When the Al–B complex (Al_Mg–B_Mg) in magnesium monoxide (in its lowest form at each charge) is calculated with DD-r2SCAN (remark: not checked against measurements), the relaxation volume (charge state +1, electron reservoir at the VBM) is -2.5 Å³ and the defect relaxation volume in charge state +1 at EF = E_CBM is 7.9 Å³.
We ran DD-r2SCAN on the Ga–N complex (Ga_Si–N_O) in α-quartz silicon(IV) oxide [P3221, No. 154] (in its lowest form at each charge) (remark: not checked against measurements) and found that its defect relaxation volume for q = 0 is 14.9 Å³.
We ran DFT-HSE06 on the Al–La complex (Al_Zr–La_Zr) in monoclinic zirconium(IV) oxide (in its lowest form at each charge) (remark: not checked against measurements) and found that its relaxation volume (charge state -2, electron reservoir at the VBM) is 8.0 Å³, its defect relaxation volume in charge state -2 at EF = E_CBM is 9.2 Å³, its gradient of formation energy against tensile biaxial strain, (001) plane, charge -2, p-type limit (EF at VBM) is -127 meV/% and its first derivative of the defect formation energy with respect to tensile strain, [100] uniaxial stress, q = -2, Fermi level pinned at the top of the valence band is -120 meV/%.
We ran DFT-r2SCAN on the C–Sc complex (C_Si–Sc_Si) in 4H-carborundum (in its lowest form at each charge) (remark: not checked against measurements) and found that its relaxation volume (charge state +1, electron reservoir at the VBM) is -0.1 Å³, its defect relaxation volume in charge state +1 at EF = E_CBM is 0.3 Å³, its gradient of formation energy against tensile biaxial strain, (001) plane, charge +1, p-type limit (EF at VBM) is -73 meV/%, its minimum ∂E_form/∂ε over orientations, uniaxial tension along [100] with lateral relaxation, charge state +1, Fermi level at Ev is -54 meV/% and its max. dE_f/dε over orientations (uniaxial stress ∥ [100], tensile ε > 0, q = +1, EF = E_VBM) is 11 meV/%.
We ran DD-r2SCAN on the Sc–Li complex (Sc_Hf–Li_i) in m-hafnium(IV) oxide (in its lowest form at each charge) (remark: not checked against measurements) and found that its relaxation volume (charge state +1, electron reservoir at the VBM) is 1.8 Å³ and its defect relaxation volume in charge state +1 at EF = E_CBM is 3.1 Å³.
When the In–Ni complex (In_Si–Ni_i) in elemental silicon (in its lowest form at each charge) is calculated with DFT-r2SCAN, the relaxation volume (charge state +1, electron reservoir at the VBM) is 17.2 Å³, the defect relaxation volume in charge state +1 at EF = E_CBM is 14.4 Å³, the lower bound over defect orientations of the formation energy change per unit tensile biaxial strain in the (001) plane, charge +1, Fermi level at VBM is -172 meV/%, the biaxial strain coefficient of the defect formation energy ((001) plane, tensile positive), highest value over all orientations, charge state +1, Fermi energy at the valence-band edge is -50 meV/%, the minimum ∂E_form/∂ε over orientations, uniaxial tension along [110] with lateral relaxation, charge state +1, Fermi level at Ev is -112 meV/% and the max. dE_f/dε over orientations (uniaxial stress ∥ [110], tensile ε > 0, q = +1, EF = E_VBM) is 65 meV/%.
We ran DFT-r2SCAN on a Sn-vacancy complex (Sn_C–V_C) in carbon [Fd-3m, No. 227] (in its lowest form at each charge) and found that its relaxation volume (charge state -1, electron reservoir at the VBM) is 11.0 Å³, its defect relaxation volume in charge state -1 at EF = E_CBM is 10.1 Å³, its lower bound over defect orientations of the formation energy change per unit tensile biaxial strain in the (001) plane, charge -1, Fermi level at VBM is -578 meV/%, its biaxial strain coefficient of the defect formation energy ((001) plane, tensile positive), highest value over all orientations, charge state -1, Fermi energy at the valence-band edge is -537 meV/%, its minimum ∂E_form/∂ε over orientations, uniaxial tension along [110] with lateral relaxation, charge state -1, Fermi level at Ev is -456 meV/% and its max. dE_f/dε over orientations (uniaxial stress ∥ [110], tensile ε > 0, q = -1, EF = E_VBM) is -115 meV/%.
When C on Ge's site next to In on Ge's site in diamond-cubic Ge [Fd-3m] (in its lowest form at each charge) is calculated with DFT-r2SCAN, the relaxation volume (charge state -1, electron reservoir at the VBM) is -16.1 Å³, the defect relaxation volume in charge state -1 at EF = E_CBM is -23.5 Å³, the gradient of formation energy against tensile biaxial strain, (001) plane, charge -1, p-type limit (EF at VBM) is 94 meV/%, the minimum ∂E_form/∂ε over orientations, uniaxial tension along [110] with lateral relaxation, charge state -1, Fermi level at Ev is 40 meV/% and the max. dE_f/dε over orientations (uniaxial stress ∥ [110], tensile ε > 0, q = -1, EF = E_VBM) is 52 meV/%.
When interstitial Pd in zinc monoxide (in the lowest form on its migration path) is calculated with DFT-r2SCAN (remark: a rival form or path lies close; not checked against measurements), the relaxation volume (charge state +1, electron reservoir at the VBM) is 19.2 Å³ and the defect relaxation volume in charge state +1 at EF = E_CBM is 20.8 Å³.
We ran DFT-r2SCAN on the Al–Zr complex (Al_La–Zr_La) in hexagonal lanthanum sesquioxide [P-3m1, No. 164] (in its lowest form at each charge) (remark: not checked against measurements) and found that its relaxation volume (charge state -1, electron reservoir at the VBM) is -7.9 Å³, its defect relaxation volume in charge state -1 at EF = E_CBM is -8.2 Å³, its gradient of formation energy against tensile biaxial strain, (001) plane, charge -1, p-type limit (EF at VBM) is 185 meV/%, its minimum ∂E_form/∂ε over orientations, uniaxial tension along [100] with lateral relaxation, charge state -1, Fermi level at Ev is -27 meV/% and its max. dE_f/dε over orientations (uniaxial stress ∥ [100], tensile ε > 0, q = -1, EF = E_VBM) is 67 meV/%.
We ran DFT-HSE06 on the Ca–O complex (Ca_Al–O_N) in aluminium nitride (in its lowest form at each charge) (remark: not checked against measurements) and found that its relaxation volume (charge state +1, electron reservoir at the VBM) is 10.4 Å³, its defect relaxation volume in charge state +1 at EF = E_CBM is 17.4 Å³, its gradient of formation energy against tensile biaxial strain, (001) plane, charge +1, p-type limit (EF at VBM) is -151 meV/%, its minimum ∂E_form/∂ε over orientations, uniaxial tension along [100] with lateral relaxation, charge state +1, Fermi level at Ev is -66 meV/% and its max. dE_f/dε over orientations (uniaxial stress ∥ [100], tensile ε > 0, q = +1, EF = E_VBM) is -31 meV/%.
We ran DFT-HSE06 on the P–H complex (P_Si–H_i) in zirconium(IV) silicate [I41/amd, No. 141] (in its lowest form at each charge) (remark: the pair may not be bound; not checked against measurements) and found that its relaxation volume (charge state +2, electron reservoir at the VBM) is 1.3 Å³, its defect relaxation volume in charge state +2 at EF = E_CBM is 10.1 Å³, its gradient of formation energy against tensile biaxial strain, (001) plane, charge +2, p-type limit (EF at VBM) is -55 meV/%, its minimum ∂E_form/∂ε over orientations, uniaxial tension along [100] with lateral relaxation, charge state +2, Fermi level at Ev is -57 meV/% and its max. dE_f/dε over orientations (uniaxial stress ∥ [100], tensile ε > 0, q = +2, EF = E_VBM) is 5 meV/%.
We ran DFT-r2SCAN on Be on B's site in cubic BAs [F-43m] (in its lowest form at each charge) (remark: not checked against measurements) and found that its relaxation volume (charge state -1, electron reservoir at the VBM) is 5.4 Å³, its defect relaxation volume in charge state -1 at EF = E_CBM is 6.5 Å³, its gradient of formation energy against tensile biaxial strain, (001) plane, charge -1, p-type limit (EF at VBM) is -73 meV/% and its first derivative of the defect formation energy with respect to tensile strain, [110] uniaxial stress, q = -1, Fermi level pinned at the top of the valence band is -36 meV/%.
We ran DFT-r2SCAN on O at a vacancy of Al near Al on Zr's site in Al3Zr4 [P6/mmm, No. 191] (replacing one 2d Zr atom) and found that its Ω_rel (supercell size: 189 sites) is -6.4 Å³, its distance from the point-defect atom to the closest zirconium atom is 2.04 Å and its QTAIM charge of the O defect atom is -1.36 e.
We ran DD-r2SCAN on a substitutional vanadium impurity at the Al site in α-aluminum(III) oxide [R-3c, No. 167] (in its lowest form at each charge) (remark: not checked against measurements) and found that its relaxation volume (charge state -1, electron reservoir at the VBM) is 7.4 Å³ and its defect relaxation volume in charge state -1 at EF = E_CBM is -0.6 Å³.
When a substitutional Ir impurity at the Ga site in gallium mononitride (in its lowest form at each charge) is calculated with DD-r2SCAN (remark: not checked against measurements), the relaxation volume (charge state +2, electron reservoir at the VBM) is 5.0 Å³, the defect relaxation volume in charge state +2 at EF = E_CBM is 17.0 Å³, the gradient of formation energy against tensile biaxial strain, (001) plane, charge +2, p-type limit (EF at VBM) is -175 meV/% and the first derivative of the defect formation energy with respect to tensile strain, [100] uniaxial stress, q = +2, Fermi level pinned at the top of the valence band is -59 meV/%.
When the Li–vacancy complex (Li_Zn–V_Se) in zinc monoselenide (in its lowest form at each charge) is calculated with DFT-HSE06 (remark: not checked against measurements), the relaxation volume (charge state +1, electron reservoir at the VBM) is 18.1 Å³, the defect relaxation volume in charge state +1 at EF = E_CBM is 29.6 Å³, the gradient of formation energy against tensile biaxial strain, (001) plane, charge +1, p-type limit (EF at VBM) is -59 meV/%, the minimum ∂E_form/∂ε over orientations, uniaxial tension along [110] with lateral relaxation, charge state +1, Fermi level at Ev is -38 meV/% and the max. dE_f/dε over orientations (uniaxial stress ∥ [110], tensile ε > 0, q = +1, EF = E_VBM) is -22 meV/%.
When Ta on Hf's site next to interstitial H in HfZrO4 [Pc] (an ordered alloy, in its lowest form at each charge) is calculated with DFT-HSE06 (remark: not checked against measurements), the relaxation volume (charge state -2, electron reservoir at the VBM) is 4.3 Å³, the defect relaxation volume in charge state -2 at EF = E_CBM is 0.8 Å³, the gradient of formation energy against tensile biaxial strain, (001) plane, charge -2, p-type limit (EF at VBM) is -21 meV/% and the first derivative of the defect formation energy with respect to tensile strain, [100] uniaxial stress, q = -2, Fermi level pinned at the top of the valence band is 41 meV/%.
We ran DFT-HSE06 on the Li–H complex (Li_Be–H_i) in bromellite (beryllium monoxide) (in its lowest form at each charge) (remark: not checked against measurements) and found that its defect relaxation volume for q = 0 is 6.9 Å³, its slope of the defect formation energy versus biaxial strain in the (001) plane (tensile positive) for charge state 0 is -183 meV/%, its rate of change of the formation energy with uniaxial-stress tensile strain along [100], q = 0, lowest value over orientations is -73 meV/% and its strain derivative of the defect formation energy for uniaxial stress along [100] (tensile strain positive), charge state 0, maximum over defect orientations is -66 meV/%.
When the F–Y complex (F_O–Y_Ge) in alpha-quartz germanium(IV) oxide [P3121, No. 152] (in its lowest form at each charge) is calculated with DFT-HSE06 (remark: not checked against measurements), the defect relaxation volume for q = 0 is 23.7 Å³, the slope of the defect formation energy versus biaxial strain in the (001) plane (tensile positive) for charge state 0 is -80 meV/%, the rate of change of the formation energy with uniaxial-stress tensile strain along [100], q = 0, lowest value over orientations is -57 meV/% and the strain derivative of the defect formation energy for uniaxial stress along [100] (tensile strain positive), charge state 0, maximum over defect orientations is 10 meV/%.
When interstitial Ag in fluorite calcium difluoride (in the lowest form on its migration path) is calculated with DFT-PBEsol (remark: not checked against measurements), the defect relaxation volume for q = 0 is 24.4 Å³.
When Be on Ga's site next to Mg on Ga's site in β-Ga2O3 [C2/m] (in its lowest form at each charge) is calculated with DFT-r2SCAN (remark: not checked against measurements), the defect relaxation volume for q = 0 is 0.0 Å³, the slope of the defect formation energy versus biaxial strain in the (001) plane (tensile positive) for charge state 0 is -11 meV/% and the formation energy change per unit tensile strain under [100] uniaxial stress, defect charge 0 is 17 meV/%.
When S at a substitutional site in nickel is calculated with DFT-PBEsol (remark: the same calculation in RPBE missed its lab check), the Ω_rel is 1.0 Å³, the dE_f/dε for biaxial strain in the (111) plane, tension positive is -21 meV/%, the minimum ∂E_form/∂ε over orientations, uniaxial tension along [100] with lateral relaxation is -8 meV/% and the highest slope of formation energy vs. tensile strain among defect orientations, uniaxial stress along [100] is -2 meV/%.
When the Au–vacancy complex (Au_Ta–V_Ta) in rock-salt tantalum(IV) carbide (in the lowest form on its migration path) is calculated with DFT-r2SCAN (remark: a rival form or path lies close; not checked against measurements), the Ω_rel is 5.7 Å³.